Simulation summary

Calculations on NbP (space group #216) with r²SCAN (remark: doubtful: it includes the strain energy of another functional's geometry) yield an energy relative to the I41md structure of 909.1 meV/atom.
Calculations on TaAs (space group #194) with PW91 (remark: doubtful: it includes the strain energy of another functional's geometry) yield an energy relative to the I41md structure of 84.52 meV/atom.